HISS predicts that Sn5SSe3Te in I4mm, no. 107 has a volume of 28.2 Å³ per atom.
DFT-HSE06 gives CdHg4Se3Te2 in Imm2 (+1.6% biaxial strain in the (001) plane, other dimensions held) an energy relative to the unstrained cell of 4.774 meV/atom and a mean in-plane stress, positive in tension of 1.448 GPa.
Stillinger-Weber (force field) predicts that ordered HgSe0.75S0.25 in Amm2, no. 38 (remark: without LO-TO splitting) has a highest zone-center phonon frequency of 343 cm⁻¹.
DFT-PBEsol gives rhombohedral barium titanate (+2.25% strain along [11-20], no Poisson relaxation) an energy relative to the unstrained cell of 4.980 meV/atom and a uniaxial stress, positive in tension of 5.386 GPa.
DFT-r2SCAN predicts that Zn3TeS2 in I2_12_12_1, no. 24 (+1% isotropic strain within the (001) plane) has a longest distance from Zn to its first shell of neighbours of 2.648 Å and a strain normal to the (001) plane of -0.768 %.
HSE06+D3(BJ) gives HfPt2S5Se in P3m1, no. 156 a volume of 18.8 Å³ per atom.
MS0 gives SnPbCd2SeTe3 in Pm, no. 6 a volume of 33.9 Å³ per atom.
Experimentally, unstrained AuSn (hP4, P63/mmc) has a = 4.322, c = 5.523 Å. Experimentally, unstrained AuSn (δ, P63/mmc) has a density of 11700 kg/m³, or 11.7 g/cm³. DFT-r2SCAN predicts that δ-AuSn (+1.2% isotropic strain within the (0001) plane) has a lattice constant a of 4.411 Å, a lattice constant c of 5.542 Å, a density of 11.23 g/cm³, a mean distance to the nearest neighbour of 2.835 Å, a shortest distance from Au to its first shell of neighbours of 2.771 Å and a longest distance from Au to its first shell of neighbours of 2.899 Å.